{"compound": "gas-phase oxidative addition Ru(chd)(CO)2 + NH3 → RuH(NH2)(chd)(CO)2", "system": "chd: 1,3-cyclohexadiene", "method": "r2SCAN-D4//ωB97X-D3(BJ)", "remark": "the same calculation in ωB97M-V missed its lab check on activation energies; part of the path wasn't followed, so the barrier may be higher", "activation enthalpy at 298 K (from separated reactants, singlet path) [kJ/mol]": 88.2}
{"compound": "gas-phase abstraction Ir(EtCp)(cod) + CH3 → Ir(cyclo[C(CHCH3)CHCHCHCH])(cod) + CH4", "system": "cod: 1,5-cyclooctadiene", "method": "PBE0-D3(BJ)//ωB97X-D3(BJ)", "remark": "the same calculation in ωB97M-V missed its lab check on activation energies", "activation enthalpy at 298 K (from separated reactants, doublet path) [kJ/mol]": 21.8}
{"compound": "gas-phase reaction TaF4(NHMe) → TaHF4 + HN=CH2", "method": "r2SCAN-D4//PBE0-D3(BJ)", "remark": "not checked against measurements; the saddle lies below the separated products", "activation enthalpy at 298 K (one step) [kJ/mol]": 197.9}
{"compound": "protonolysis channel of the gas-phase Rh(CH2CHCH2)3 + CH3CH(CH3)OH reaction leading to Rh(CH3CH(CH3)O)(CH2CHCH2)2 + CH3CHCH2", "method": "r2SCAN-D4//ωB97X-D3(BJ)", "remark": "the same calculation in ωB97M-V missed its lab check on activation energies; the saddle lies below the separated products", "activation enthalpy at 298 K (from separated reactants, singlet path) [kJ/mol]": 30.8}
{"compound": "the gas-phase reaction Y(iPr-fmd)3 + H2O → Y(OH)(iPr-fmd)2 + HiPr-fmd", "system": "iPr-fmd: N,N'-diisopropylformamidinato", "method": "PBE0-D3(BJ)//ωB97M-V", "remark": "not checked against measurements; the saddle lies below the separated products; the reactants first form a complex; the barrier from the reactants' complex may be much higher", "activation enthalpy at 298 K (one step, from separated reactants) [kJ/mol]": -43.8}
{"compound": "gas-phase reaction GaH2(NiPr2) → GaH + HNiPr2", "method": "r2SCAN-D4//PBE0-D3(BJ)", "remark": "not checked against measurements", "activation enthalpy at 298 K (one step) [kJ/mol]": 220.8}
{"compound": "gas-phase reaction CoCp(CO) + Si(OH)2(OSiH3)2 → CoH(OSi(OH)(OSiH3)2)Cp(CO)", "system": "second reactant: a molecular model of a geminal silanol; surface modeled: silica", "method": "ωB97M-V//ωB97X-D3(BJ)", "remark": "not checked against measurements", "activation enthalpy at 298 K (from separated reactants, singlet path) [kJ/mol]": 83.0}
{"compound": "protonolysis channel of the gas-phase TiF4 + (CH3)2NNH2 reaction leading to Ti(CH3N(CH3)NH)F3 + HF", "method": "CCSD(T)//ωB97X-D3(BJ)", "remark": "the same calculation in ωB97M-V missed its lab check on activation energies; the saddle lies below the separated products; its basis overbinds saddles with such heavy atoms, so the barrier is probably too low", "activation enthalpy at 298 K (from separated reactants, singlet path) [kJ/mol]": 8.0}
{"compound": "the gas-phase reaction Mo(iPrCp)2H2 + NH3 → Mo(iPrCp)H2(NH2) + iPrCpH", "method": "r2SCAN-D4//PBE0-D3(BJ)", "remark": "not checked against measurements; the saddle lies below the separated products; the functionals disagree widely; the barrier from the reactants' complex may be much higher", "activation enthalpy at 298 K (one step, from separated reactants) [kJ/mol]": 165.8}
{"compound": "the gas-phase reaction Ru(EtCp)(dmpd) + H2O → Ru(dmpd)(OH) + EtCpH", "system": "dmpd: 2,4-dimethylpentadienyl", "method": "ωB97M-V//PBE0-D3(BJ)", "remark": "not checked against measurements; the saddle lies below the separated products; the barrier from the reactants' complex may be much higher", "activation enthalpy at 298 K (one step, from separated reactants) [kJ/mol]": 182.0, "Gibbs energy of activation at 298 K and 1 bar (one step, from separated reactants) [kJ/mol]": 228, "Gibbs energy of activation at 500 K and 1 bar (one step, from separated reactants) [kJ/mol]": 260, "Gibbs energy of activation at 700 K and 1 bar (one step, from separated reactants) [kJ/mol]": 291}
{"compound": "gas-phase reaction SeH(nPr) → SeH2 + propene", "method": "PBE0-D3(BJ)", "remark": "not checked against measurements", "activation enthalpy at 298 K (one step) [kJ/mol]": 256.6, "activation entropy at 298 K and 1 bar (one step) [J/(mol K)]": 10}
{"compound": "gas-phase reaction MoOF4 + SiH3OH → MoO(OSiH3)F3 + HF", "system": "second reactant: a molecular model of a lone silanol, in its smallest model; surface modeled: silica", "method": "ωB97M-V//ωB97X-D3(BJ)", "remark": "not checked against measurements", "activation enthalpy at 298 K (from separated reactants, singlet path) [kJ/mol]": 13.3}
{"compound": "gas-phase reaction WBr6 + H2 → WHBr5 + HBr", "method": "r2SCAN-D4//ωB97M-V", "remark": "not checked against measurements", "activation enthalpy at 298 K (one step, from separated reactants) [kJ/mol]": 104.9}
{"compound": "gas-phase reaction SnCl3(OEt) → SnHCl3 + MeCHO", "method": "r2SCAN-D4//PBE0-D3(BJ)", "remark": "not checked against measurements", "activation enthalpy at 298 K (one step) [kJ/mol]": 186.9}
{"compound": "the gas-phase abstraction MoCl5 + H → MoCl4 + HCl", "method": "PW6B95-D3(BJ)//ωB97X-D3(BJ)", "remark": "the same calculation in ωB97M-V missed its lab check on activation energies", "activation enthalpy at 298 K (from separated reactants, triplet path) [kJ/mol]": -6.9}
{"compound": "homogeneous gas reaction in which SiH3N(CH3)2 and BCl3 swap ligands to yield SiH2ClN(CH3)2 and BHCl2", "method": "PBE0-D3(BJ)//ωB97X-D3(BJ)", "remark": "not checked against measurements", "activation enthalpy at 298 K (from separated reactants, singlet path) [kJ/mol]": 28.9}